compound, space group, case, functional, result
paramelaconite (Cu4O3), -, "+1.5% uniaxial strain along [100], other dimensions held", GGA-PBEsol, net magnetic moment μ 0.1 Bohr magnetons per atom
Cd2Mg3S2Te3, "Cm, #8", -, GGA-PBEsol, electron effective mass 0.16 m₀
HfNi4Hg, F-43m, -, HSE06 hybrid DFT, νH 0.325; polycrystalline longitudinal elastic wave velocity vl 4.696 km/s; polycrystalline transverse sound velocity 2.393 km/s; Debye temperature from elastic constants 337.7 K
Ga4Bi3N, Pm-3m, -, GGA-PBEsol, ΔHf 0.6 eV per atom